First-principles data

We ran r2SCAN meta-GGA on Ge substituting for Ta in amorphous Ir45Ta55 (arithmetic mean over sites) (remark: not checked against measurements; a learned potential made the glass; only 2 sites gave a value; sites were chosen for an easy hop of the host's atom) and found that its E_bind to an adjacent Ta vacancy (> 0 for attraction) is -0.38 eV.
When Re on Ta's site in amorphous Ta50C25N25 (mean over sites) is calculated with RPBE on r2SCAN geometries (remark: not checked against measurements; a learned potential made the glass; sites were chosen for an easy hop of the host's atom), the E_bind to an adjacent Ta vacancy (> 0 for attraction) is -0.26 eV, the vacancy exchange barrier with a neighboring Ta vacancy is 1.36 eV and the ΔE_a vs Ta self-diffusion, vacancy hop (barrier difference − binding) is 0.37 eV.